PET-OMat-S (machine-learned potential) run on Hg1 In1 P1 S1 [R3m, #160], at the lattice parameters of HgInPSe finished: bulk modulus = 38 GPa
PBEsol run on Ge4 Ir8 Li3 Mg1 [I4/mmm, #139] finished: bulk modulus = 193 GPa